Computed values

- InAl₅Sb₆ (#8): r²SCAN cell parameter a 16.37 angstrom, unit-cell parameter b 4.397 angstrom, lattice parameter c 10.51 angstrom
- potassium cyanide (#9), (010)-oriented surface, 8.7 Å thick film: LDA E_vac − E_VBM 6.24 eV
- ZrTiTa2Si8 (Pmm2), Pb substituting for Ti, 1 in 4: r²SCAN density of electronic states g(E) within roughly 0.4 eV on either side of the Fermi level 0.351 states/eV per atom
- Nb₂Mo₃S₇Se₃, neutral vacant S site (VS) (site 6 of 7) in a sheet, 30-atom simulation cell: HSE06 (remark: doubtful) electron affinity χ 6.07 eV
- HfIrIn (#189), (101̄0)-oriented surface, 15.5 Å thick film: HSEsol density of electronic states g(E) within roughly 0.2 eV on either side of the Fermi level 0.235 states/eV per atom
- K₂YScTe₈ (#89): r²SCAN volume 33.5 Å³ per atom
- Zr₂CuSi₄ (#63), (001)-oriented surface, 7.3 Å thick film: PBEsol E_surf 1.98 J/m^2
- SrHOI (P63mc), (11-20) surface, 4.2 Å film: r2SCAN+D4 electron affinity χ 1.66 eV
- BaAg₆In₆ (#12): r²SCAN density of electronic states g(E) within roughly 0.4 eV on either side of the Fermi level 0.301 states/eV per atom
- BaCuSbSe₃ (#11), (010)-oriented surface, 4.1 Å thick film: PBEsol E_surf 0.37 J/m^2
- Li₂ZnSiS₄ (#82), (100)-oriented surface, 8.3 Å thick film: r²SCAN calculated band gap 3.49 eV [experiment: bulk Li2ZnSiS4 (orthorhombic): band gap = 3.9 eV]
- Ag₄C₄N₄Te₃S (#6): PET-MAD-S 1.6 (machine-learned potential) enthalpy of formation 0.30 eV per atom
- Ca₄N₂ClI (#166), (112̄0)-oriented surface, 9.2 Å thick film: HSE06 E_surf 0.78 J/m^2
- ZnSnPSb (#9): r2SCAN+SOC (remark: doubtful: it includes the strain energy of another functional's geometry) enthalpy of formation -0.16 eV per atom
- Zn₄Sn₃SiP₈ (#5): PBEsol electron band mass 0.31 m₀
- In5N2As2Sb (Cm), (010) surface, 8.0 Å film: PBEsol E_surf 0.47 J/m^2
- HfTa5W6 (Immm), (001) surface, 13.7 Å film: PBEsol E_surf 3.12 J/m^2
- sodium chloride (#71), +0.75% biaxial strain in the (110) plane: PBEsol calculated largest energy gap near the Fermi level 4.937 eV, calculated E_LUMO − E_HOMO 4.937 eV [experiment: unstrained NaCl (Fm-3m): band gap = 8.97 eV]
- SrMg₂InGe (#107): HSE06 (remark: doubtful: it includes the strain energy of another functional's geometry) enthalpy of formation -0.42 eV per atom
- bcc tungsten, Sb substitutional (SbW), substituted fraction x = 1/32: PBEsol density of electronic states g(E) within roughly 0.4 eV on either side of the Fermi level 0.500 states/eV per atom
- CrIrGa₂ (#225), (110)-oriented surface, 6.4 Å thick film: HSE06 density of electronic states g(E) within roughly 0.2 eV on either side of the Fermi level 0.321 states/eV per atom, spin polarization around the Fermi energy -3.51 %, largest local magnetic moment (spin contribution) 3.769 Bohr magnetons
- ZrRhAs (#189): r²SCAN (remark: without LO-TO splitting) top zone-centre optical mode 254 1/cm
- Ag₃Cu₂ (#166), (112̄0)-oriented surface, 11.1 Å thick film: PET-OMat-S (machine-learned potential) E_surf 0.91 J/m^2
- AlGa (R-3m), under -1.5% of biaxial strain in the (0001) plane ({111} on the underlying cubic axes): LDA (remark: doubtful) density of electronic states g(E) within roughly 0.4 eV on either side of the Fermi level 0.385 states/eV per atom
- MnFe₂Si (#225): r2SCAN+rVV10 density of electronic states g(E) within roughly 0.4 eV on either side of the Fermi level 0.724 states/eV per atom, spin polarization around the Fermi energy 93.54 %, largest local magnetic moment (spin contribution) 2.814 Bohr magnetons
- YLuSc₂InN₅ (#5): MACE-MPA-0 (machine-learned potential) volume 12.8 Å³ per atom
- ScZrGa₄ (#44), (010)-oriented surface, 13.1 Å thick film: MVS workfunction 4.35 eV
- Ga₃AlBAs₅ (#8): MACE-MPA-0 (machine-learned potential) (remark: without LO-TO splitting) top zone-centre optical mode 424 1/cm
- Pd₅Ag₄ (#139): PBEsol lowest zone-centre optic mode frequency (negative when imaginary) 112.4 1/cm
- Ba₆SrCa₅Mg₄ (#12): PBEsol density of electronic states g(E) within roughly 0.4 eV on either side of the Fermi level 1.229 states/eV per atom, energy relative to the composition-weighted average of Ba₃Sr₃Mg₂ and Ba₃Ca₃Mg₂ in their Immm forms -0.400 meV/atom
- Sn2S3Se (P3m1), Bi substituting for Se (site 2 of 2), 25% Bi: PBE0 calculated E_LUMO − E_HOMO 0.000 eV
- Zr₃FeAl₃Si₂ (#189), (101̄0)-oriented surface, 5.7 Å thick film: r2SCAN+rVV10 workfunction 3.71 eV